Calculated properties

crystal  system  theory  remark  result
dissociative attachment process e + PtOCl → Cl + PtO⁻ in the gas phase  -  ωB97M-V//ωB97X-D3(BJ)  not checked against measurements; a ground state's spin is unsure; spin-contaminated  thermodynamic threshold energy at 0 K 1.23 eV
aqueous cleavage of the Si-As bond of Si(OH)3-AsH2 (a cluster model of arsenic-doped silicon) by HF  3 additional explicit H₂O, etchant at 1 mol L⁻¹, associative reaction path  PBE0-D3(BJ)/SMD//B3LYP-D4  this method missed its lab check  Gibbs free energy barrier at 25 °C (largest rise from the reactants or any preceding minimum) 58.6 kJ mol⁻¹; per-bond log10 TST rate (rate in s⁻¹) for 1 M etchant at T = 25 °C 2.5
freestanding AlN thin film with (100) surfaces and 5 cation layers derived from the Fm-3m rocksalt structure  without adsorbed species  r2SCAN+rVV10  not checked against measurements; the k-mesh can miss a band edge  mean ionization potential (IP) of the top and bottom surfaces 4.96 eV; electron affinity averaged over both surfaces 1.16 eV; theoretical band gap (counting any surface states) 3.8 eV
gaseous Ta(OH)⁺  quartet, cation of: hydroxotantalum  ωB97X-D3(BJ)  a ground state's spin is unsure  q_Hirshfeld(Ta) 0.96 e; Hirshfeld (stockholder) charge of coordinated OH 0.04 e; Hirshfeld spin density on Ta 3.00; Hirshfeld spin population on the hydroxo ligand 0.00